At the HSE06 (partly with r2SCAN force constants) + T-matrix and Boltzmann transport level, a Be-on-Si substitution (Be_Si) in 3C-silicon carbide (charge -2, no free-carrier scattering, 1e20 defects/cm³) (remark: the same calculation in r2SCAN missed its lab check on dopants that give free carriers; the defect's scattering is probably a little low; the change in the bonds probably reaches beyond the atoms calculated) shows a ⟨τ_ph-def⁻¹⟩ at 2 THz of 0.048 ns⁻¹, a ⟨τ_ph-def⁻¹⟩ at 3 THz of 0.22 ns⁻¹, a ⟨τ_ph-def⁻¹⟩ at 4 THz of 0.66 ns⁻¹, a ⟨τ_ph-def⁻¹⟩ at 6 THz of 3.3 ns⁻¹, a ⟨τ_ph-def⁻¹⟩ at 8 THz of 19 ns⁻¹ and a ⟨τ_ph-def⁻¹⟩ at 12 THz of 83 ns⁻¹.
According to DFT (r2SCAN), antipolar orthorhombic (Pbca) ZrO2 with N on 6.25% of the anion sites and compensating vacancies on 3.12% of the O sites (stress-free, Zr32O58N4 cell) (remark: not checked against measurements; the polar phase is strongly distorted; a more distorted form of the stress-free polar phase is lower) has a relative energy with respect to the ferroelectric Pca2_1 phase of -19.4 meV per formula unit.
According to rev-vdW-DF2//r2SCAN+rVV10, the reaction Mo(cht)(CO)3 → C10H7MoO3* + H* (by C-H scission; Mo(cht)(CO)3 = tricarbonyl(cycloheptatriene)molybdenum) at a full inhibitor layer of acetic acid (bound by AcOH → C2H3O2* + ½ H2; 7.4 per nm²), less one molecule per cell, on bare W(110) (1.48 nm² cell) (remark: not checked against measurements; a lower path may exist) has a transition-state energy referenced to the reactants at infinite separation of 2.90 eV, a barrier height measured from the adsorbed state of 3.35 eV and a change in transition-state energy on inhibition, inhibited minus uninhibited, most favourable site on each surface of 8.15 eV.
At the scalar-relativistic Hartree-Fock level, the Mo + Os system (two neutral atoms in free space) (lowest electronic state found, relative to the separate atoms) (remark: not checked against measurements; lacks spin-orbit coupling, which matters here) shows an interaction potential at an internuclear distance of 1.8 Å of 5.585 eV and an interaction potential at an internuclear distance of 2 Å of 2.762 eV.
According to optB88-vdW on rev-vdW-DF2 geometries, an ordered monolayer of the silanetriol C6H7F9O3Si (O-H* + R-Si(OH)3 → O-Si(OH)2R* + H2O, R = 1H,1H,2H,2H-perfluorohexyl) on (0001)-oriented alpha-quartz SiO2 substrate with 9.7 geminal surface hydroxyls per nm² (2.44 molecules per nm², 1 per cell) (remark: not checked against measurements; the silanes aren't cross-linked) has a reaction energy per molecule relative to the uncoated surface and gas-phase molecules (negative = favorable) of -1.24 eV.
At the ωB97X-D3(BJ) level, the gas-phase protolysis RuCp2 + HCOOH → Ru(HCOO)Cp + CpH shows a ΔS of reaction at 1 bar and 298 K of 51.3 J/(mol K) and a vibrational zero-point term in Δ_rH of -7.1 kJ mol⁻¹.
At the rev-vdW-DF2 level, TaBr* + NH2* formation from Ta(NH2)Br* on the (10-11) plane of ε-TaN with a terminating N layer (remark: this method puts whole depositions too far uphill) shows a reaction energy relative to isolated adsorbed species, without coadsorbate interactions of -0.06 eV.
According to rev-vdW-DF2, Sc(CH3CH(CH2)CH3)Br2/Al3Sc(111) (Al/Sc-terminated) has a net charge of the adsorbed species by Bader analysis of -0.48 e, a ΔΦ (after minus before adsorption) at one adsorbate per 1.16 nm² of -0.18 eV and a maximum harmonic vibrational wavenumber of the adsorbate of 3012 cm^-1.